First-principles data

Compound; Space group; System; Theory; Remark; Result
MgO; Fm-3m; Zr on Mg's site, charge +2; r²SCAN; -; on-site IFC of Zr (isotropic) 28.2 eV/Å²
ZnInGaO4; R3m; Zr on In's site, ordered model, charge +1; HSE; its small supercell probably lowers the symmetry; "on-site force constant of Zr along the softest direction 10.7 eV/Å²; intermediate principal on-site spring constant k_mid of zirconium 22.2 eV/Å²; largest eigenvalue of the on-site force-constant matrix of Zr 22.2 eV/Å²"
zinc-blende GaP; F-43m; Zr on Ga's site, charge +1; r²SCAN; -; on-site IFC of Zr (isotropic) 14.2 eV/Å²
beta-CSi; -; Zr-on-C substitution, charge +2, Zr relaxed off the site, like an interstitial beside a vacancy; HSE; from a small supercell, whose images affect the defect strongly; "on-site force constant of Zr along the softest direction 26.4 eV/Å²; intermediate principal on-site spring constant k_mid of zirconium 38.1 eV/Å²; largest eigenvalue of the on-site force-constant matrix of Zr 38.1 eV/Å²"
Ge-I; -; substitutional Zr, neutral, Zr relaxed off the site; GGA-PBEsol; "from a small supercell, whose images affect the defect strongly; the host's gap nearly or wholly closes in this functional"; "on-site force constant of Zr along the softest direction 4.9 eV/Å²; intermediate principal on-site spring constant k_mid of zirconium 14.0 eV/Å²; largest eigenvalue of the on-site force-constant matrix of Zr 14.0 eV/Å²"
wurtzite AlN; -; Zr-on-Al substitution, charge +1; GGA-PBEsol; -; "on-site force constant of Zr along the softest direction 24.3 eV/Å²; intermediate principal on-site spring constant k_mid of zirconium 31.1 eV/Å²; largest eigenvalue of the on-site force-constant matrix of Zr 31.1 eV/Å²"
cubic BP; -; Zr-on-B substitution, charge +1, Zr relaxed off the site; HSE; from a small supercell, whose images affect the defect strongly; "on-site force constant of Zr along the softest direction 11.1 eV/Å²; intermediate principal on-site spring constant k_mid of zirconium 30.0 eV/Å²; largest eigenvalue of the on-site force-constant matrix of Zr 30.0 eV/Å²"